Simulation summary

Task: estimate the PET-OMat-S (machine-learned potential) result for Co4Pd5PtNi2 (P1) (P1 order with 25% unlike pairs).
Answer: energy relative to the P1 order with 40% unlike pairs -10.18 meV/atom